First-principles data

tetragonal Gd4Na5Si4O16F [I-4] by hybrid DFT (HSE06) -> calculated minimum direct energy gap 6.55 eV, bandgap calculated with spin–orbit coupling (SOC) 6.35 eV
orthorhombic Ag3PTe4 [Pmn21] by hybrid DFT (HSE06) -> calculated minimum direct energy gap 0.64 eV, bandgap calculated with spin–orbit coupling (SOC) 0.49 eV
orthorhombic UCsSbO6 [Imma] by hybrid DFT (HSE06) -> calculated minimum direct energy gap 3.30 eV
tetragonal Bi8Ge5SiO24 [I-4] by r2SCANh -> calculated minimum direct energy gap 5.00 eV, bandgap calculated with spin–orbit coupling (SOC) 4.49 eV, crystal density 7.03 g/cc, decomposition energy (negative if stable) 1 meV per atom
hexagonal Ge2Sb2Te5 [P-3m1] by HSE06+D3 -> calculated minimum direct energy gap 0.26 eV, bandgap calculated with spin–orbit coupling (SOC) 0.00 eV, crystal density 6.74 g/cc, decomposition energy (negative if stable) 5 meV per atom [experimental value: optical gap = 0.5 eV (hexagonal), density = 6.441 g/cm³ (trigonal, X-ray density)]
cubic Cd3MgSe4 [P-43m] by hybrid DFT (HSE06) -> calculated minimum direct energy gap 1.98 eV, bandgap calculated with spin–orbit coupling (SOC) 1.85 eV, crystal density 4.98 g/cc, decomposition energy (negative if stable) 3 meV per atom
podlesnoite (BaCa2C2O6F2) by hybrid DFT (HSE06) -> calculated minimum direct energy gap 6.85 eV
Cs2WO4 [C2/m] by hybrid DFT (HSE06) -> calculated minimum direct energy gap 6.55 eV